DFT results

Within GGA-PBEsol, the (001) NbScO4 surface (I41/a) (5.3 Å film) (remark: doubtful: it includes the strain energy of another functional's geometry) is found to have an E_surf of 0.8 J m-2.
the (110) CsCl-type CsI surface (Pm-3m) (16.5 Å film) was studied in HSE06@PBE, where its ionisation energy equals 5.6 eV. As measured, CsI (Pm-3m) has an ionisation energy of 6.45 eV (photoelectric threshold).